r2SCAN meta-GGA predicts that a neutral nickel vacancy defect (Vac_Ni) (site 3 of 4) in monoclinic Y3Ni8Ag (space group Cm) (36-atom simulation cell, with respect to the elemental phases) has an E_f of 1.78 eV.
HSE06 hybrid DFT gives a neutral platinum vacancy defect (Vac_Pt) (6-fold site) in rhombohedral CaMg2Pt9 (space group R-3m) (36-atom supercell) an electronic density of states near the Fermi level (within about 0.4 eV) of 0.493 states/eV per atom.
MACE-MPA-0 (machine-learned potential) gives the (110) surface plane of tetragonal PdCuZnAl (space group P4mm) (6.4 Å slab) a surface energy γ of 1.06 J/m2.
GAM gives hexagonal ScAs (space group P6_3/mmc) an electronic density of states near the Fermi level (within about 0.4 eV) of 0.209 states/eV per atom.
HSE06 hybrid DFT predicts that the (11-20) surface plane of rhombohedral CaHgBr2 (space group R-3m) (4.1 Å slab) has a surface energy γ of 0.13 J/m2.
GGA-PBEsol gives the (001) surface plane of orthorhombic La2PtPd2 (space group Immm) (12.1 Å slab) a surface energy γ of 1.44 J/m2.
r²SCAN+D3(BJ)+SOC gives the (100) surface plane of tetragonal AgAl (space group P4/nmm) (8.6 Å slab) an electronic density of states near the Fermi level (within about 0.2 eV) of 0.364 states/eV per atom.
PET-OMAD-S (machine-learned potential) predicts that the (10-10) surface plane of hexagonal Ta2RuN3 (space group P-62m) (8.9 Å slab) has a surface energy γ of 3.13 J/m2.
r²SCAN+SOC gives a neutral yttrium-on-tin antisite (Y_Sn) in tetragonal YPd5Sn (space group P4/mmm) (28-atom simulation cell, with respect to the elemental phases) an E_f of 0.52 eV.
HSE12s gives orthorhombic MgMnSTe (space group Pmc2_1) a max. atomic spin moment ms of 4.593 Bohr magnetons.
r2SCAN meta-GGA gives a neutral bismuth vacancy defect (Vac_Bi) (12-fold site) in tetragonal Ba2GeBi5 (space group I4mm) (32-atom supercell) an electronic density of states near the Fermi level (within about 0.4 eV) of 0.464 states/eV per atom.
HSE06 hybrid DFT predicts that triclinic La2W2O9 has a computed widest band gap in the vicinity of the Fermi level of 4.505 eV and a computed highest occupied to lowest unoccupied eigenvalue gap of 4.505 eV.
r2SCAN meta-GGA predicts that scandium incorporated on the hafnium sublattice (Sc_Hf) in rhombohedral Hf2V3Rh (space group R-3m) (1/8 substitution) has a unit-cell parameter a of 5.130 Å, a lattice parameter c of 12.74 Å, a mean dopant–neighbour distance over the 16 closest atoms of 3.061 Å and a relative change in volume per atom of 0.082 %.
PET-MAD-S 1.6 (machine-learned potential) gives the (100) surface plane of orthorhombic Cd5S3Se2 (space group Immm) (3.9 Å slab) a surface energy γ of 0.42 J/m2.
vdW-DF3-opt2 gives tetragonal YZnGa2 (space group P4/mmm) an electronic density of states near the Fermi level (within about 0.4 eV) of 0.367 states/eV per atom.
r2SCAN meta-GGA gives orthorhombic PbFe2HfO6 (space group Pmn2_1) (remark: not the ground state) a magnetization M of 1.00 Bohr magnetons per atom.